Calculated properties

NaSb (space group P4/mmm, tetragonal) | optB88-vdW | lowest optical phonon frequency at Γ (imaginary shown as negative): 112.9 cm^-1